First-principles data

C11H11Cl4N3OPd in P-1 by r2SCAN+rVV10 -> m_e* at 11° from [011] 3.1 m₀, m_e* at 22° from [110] 4.7 m₀, m_e* at 21° from [1−11] 18 m₀
La₂FeGaO₆ in P2₁/c by r2SCAN+U -> effective electron mass at 3° to the ab-plane normal 7.5 m₀, electron effective mass along b 14 m₀, electron effective mass at 3° from the a axis 14 m₀
SrAg₂Br₄ in C2/m by r2SCAN+rVV10 -> electron effective mass along b 0.27 m₀, effective mass of electrons along the crystallographic c axis 0.35 m₀, electron effective mass m* parallel to the reciprocal axis a* 0.55 m₀
CsRbMoS₄ in P2₁/m by r2SCAN+rVV10 -> electron effective mass along b 1.3 m₀, m_e* (3° from [001]) 4.6 m₀, conduction-band effective mass 3° off the bc-plane normal 9.5 m₀
TlHgIF₂ in P2₁/m by r2SCAN+rVV10 -> m_e* at 7° from [101] 0.38 m₀, electron effective mass at 23° from the a axis 0.53 m₀, electron effective mass along b 1.3 m₀
CsCuTcBr₆ in P312 by r2SCAN+rVV10 -> electron effective mass in the ab plane 4.1 m₀
BiMg₃₀CoO₃₂ in P4/mmm by r2SCAN+U -> electron effective mass in the ab plane 0.58 m₀, effective mass of electrons along the crystallographic c axis 0.61 m₀
Na₂NbSe₃ in P-1 by r2SCAN -> m_e* at 13° from [1−10] 1.1 m₀, m_e* (3° from [001]) 2.3 m₀, m_e* at 18° from [11−1] 5.0 m₀
barium tetragermanate-type BaSi₄O₉ in P321 by r2SCAN -> electron effective mass in the ab plane 0.95 m₀, effective mass of electrons along the crystallographic c axis 0.43 m₀
C10H8N4O2 in P21/c by r2SCAN+rVV10 -> m_e* (4° from [001]) 17 m₀, conduction-band effective mass 4° off the bc-plane normal 45 m₀
K₂SrP₄O₁₂ in I-4 by r2SCAN -> electron effective mass in the ab plane 0.53 m₀, effective mass of electrons along the crystallographic c axis 0.57 m₀
C₄H₈Br₄Si in P-42₁c by r2SCAN+rVV10 -> electron effective mass in the ab plane 1.6 m₀, effective mass of electrons along the crystallographic c axis 1.4 m₀
MgPuBr₆ in P-31m by r2SCAN+rVV10 -> effective mass of electrons along the crystallographic c axis 13 m₀
CsAgAu₂Se₂ in C2/m by r2SCAN+rVV10 -> electron effective mass along b 0.28 m₀, effective electron mass at 15° to the ab-plane normal 0.39 m₀, electron effective mass at 15° from the a axis 0.70 m₀
K₂Fe(HPO₄)(H₂PO₄)F₂ in P2₁ by r2SCAN+U -> conduction-band effective mass along a 12 m₀
CsLiS in P4/nmm by r2SCAN+rVV10 -> electron effective mass in the ab plane 0.48 m₀